DFT results

According to PET-OMat-S (machine-learned potential), triclinic WNb₂TaO₈ (P1̄) ([010] axis strained uniaxially by -1%) has a volume per atom of 12.3 Å³ per atom.